the tetragonal CaBiO2I(100) surface (No. 107) (4.0 Å film) was studied in optB86b-vdW (remark: doubtful: it includes the strain energy of another functional's geometry), where its E_surf equals 0.62 J/m2.

Within r2SCAN, the tetragonal BaIr2Sn2(101) surface (No. 139) (8.3 Å film) is found to have an E_surf of 0.95 J/m2.

Within HSE12, the point defect B_i⁰ in tetragonal Y3Au2Al (No. 123) (24-atom cell) is found to have a DOS within ~0.4 eV of EF of 0.408 states/eV per atom.

Within PET-MAD-S 1.6 (machine-learned potential), the point defect v_Zn⁰ in tetragonal ordered Cd0.6Zn0.4S0.6Te0.4 (No. 119) (30-atom cell, from the pure elements) is found to have an E_f of 2.59 eV.

The point defect Si_As in orthorhombic AsOF (No. 33) (1 in 8) was studied in rev-vdW-DF2, where its M_tot per cell equals 1.002 μ_B and its maximum spin magnetic moment on a single atom equals 0.284 μ_B.

Within mBEEF, the point defect As_Al (site 1 of 2) in D022 titanium trialuminide (No. 139) (1 in 27) is found to have a DOS within ~0.4 eV of EF of 0.371 states/eV per atom.

Lu substituting for Ti (8-fold site) in Ti5Si3 (P63/mcm) (1 in 20) was studied in HSE06, where its ΔE_sub equals 2.02 eV.

Within sX-LDA, the (110) surface of Ba2ZnSn (Fm-3m) (11.6 Å film) is found to have a computed E_gap of 0.00 eV.

Within SOGGA, the (010) surface of Pb5S3Te2 (R-3m) (8.7 Å film) is found to have an EA of 3.45 eV.

Within LDA, cubic ZnCu3S4 (No. 215) is found to have a computed E_gap of 0.00 eV.

Within r2SCAN, the point defect Ag_Ti (site 1 of 2) in D024 TiPt3 (1 in 8) is found to have a DOS within ~0.4 eV of EF of 0.540 states/eV per atom.

Within r2SCAN+rVV10, the (11-20) surface of NiAgCu2Al6 (P3m1) (4.1 Å film) is found to have an E_surf of 1.37 J/m2.

Within r2SCAN+rVV10, the tetragonal Nb4CrN5(001) surface (No. 87) (8.6 Å film) is found to have a DOS within ~0.2 eV of EF of 0.327 states/eV per atom, a spin polarisation near the Fermi level of 4.05 % and a maximum spin magnetic moment on a single atom of 3.152 μ_B.

Within r2SCAN, a neutral Ti vacancy (site 3 of 3) in Ti3Ir4In (P4/mmm) (32-atom cell) is found to have an average outward relaxation of the first-neighbor shell around the defect of -0.071 Å and a largest displacement magnitude among host-lattice atoms of 0.244 Å.

Within BEEF-vdW, the point defect Ga_In (site 3 of 4) in trigonal ScIn4AlN6 (No. 156) (1 in 16) is found to have a computed widest gap in the density of states around EF of 0.779 eV and a computed ε(lowest unoccupied) − ε(highest occupied) of 0.779 eV.

Within PBEsol+SOC, tetragonal Mg2Sc2Co (No. 139) is found to have a net magnetization of 0.13 μB per atom.

Within vdW-DF, Ni3GeSi (P-6m2) (remark: doubtful: it includes the strain energy of another functional's geometry) is found to have an E_f of -0.18 eV per atom.

In substituting for Fe in cubic BaFeO3 (Pm-3m) (1 in 8) was studied in PBEsol, where its DOS within ~0.4 eV of EF equals 0.196 states/eV per atom, its spin polarisation near the Fermi level equals -12.73 %, its M_tot per cell equals 25.32 μ_B and its maximum spin magnetic moment on a single atom equals 2.858 μ_B.

The point defect S_O (6-fold site) in monoclinic lithium orthoantimonate (No. 13) (6.25% S) was studied in DD-r2SCANH, where its computed widest gap in the density of states around EF equals 4.853 eV and its computed ε(lowest unoccupied) − ε(highest occupied) equals 4.853 eV.

Within r2SCAN+D3(BJ), the point defect v_O⁰ in monoclinic potassium dioxodithiomolybdate (No. 15) (28-atom cell, from the pure elements) is found to have an E_f of 4.68 eV.

the monoclinic Fe3Pt4Ni2(100) surface (No. 12) (7.8 Å film) was studied in HSE06 (remark: doubtful: it includes the strain energy of another functional's geometry), where its E_surf equals 1.87 J/m2.

The (010) surface of In2O3 (Pbcn) (8.3 Å film) was studied in PBEsol, where its EA equals 6.01 eV. Measurements on In2O3 (Ia-3) find an electron affinity of 4.3 eV.

The point defect Ti_Mn in rhombohedral MnNiF6 (No. 148) (1 in 4) was studied in MVS, where its M_tot per cell equals 17 μ_B and its maximum spin magnetic moment on a single atom equals 3.046 μ_B.

Within r2SCAN, the rhombohedral Sc2SiTe(10-10) surface (No. 166) (6.8 Å film) is found to have a computed E_gap of 0.00 eV.